Simulation summary

Interstitial O in wurtzite GaN (P63mc) (charge +1, 1 unpaired electron) was studied in PBEsol (remark: from a small supercell, whose images affect the defect strongly), where its distance from O to N (the nearest N) equals 1.35 Å, its stretching force constant between O and N (the nearest N) equals 33.5 eV/Å², its distance from O to Ga (the nearest Ga) equals 1.93 Å, its stretching force constant between O and Ga (the nearest Ga) equals 6.3 eV/Å², its distance from O to Ga (the 2nd nearest Ga) equals 1.94 Å and its stretching force constant between O and Ga (the 2nd nearest Ga) equals 5.8 eV/Å².